| formula | system | theory | remark | result |
|---|---|---|---|---|
| otherwise Cl-terminated Si(001)-(2×1) | reaction BCl3(g) → BCl2* + Cl* (dissociative adsorption) at the two atoms of one dimer (bare Si and bare Si), simulation box cross-sectional area: 2.36 nm2 | transition-state theory on r2SCAN+rVV10 | this method missed its lab check on barriers; a barrierless path may exist | log10 of the rate constant of crossing the barrier in s⁻¹ (from the adsorbed state, 800 °C) 11.5 |
| otherwise H-saturated Si(001)(2×1) containing rebonded SB steps | reaction SiHCl3(g) → SiHCl2* + Cl* (dissociative adsorption; SiHCl2 goes to the Ge atom and Cl to the Si atom) at two neighbouring rebonded atoms at a step's foot (bare Si and bare Ge), slab model with a 4.73 nm² lateral cell | transition-state theory on r2SCAN+rVV10 | this method missed its lab check on barriers | log10 of the rate constant of crossing the barrier in s⁻¹ (from the adsorbed state, 800 °C) 11.0; log10 of the rate constant of crossing the barrier in s⁻¹ (from the adsorbed state, 1000 °C) 11.2 |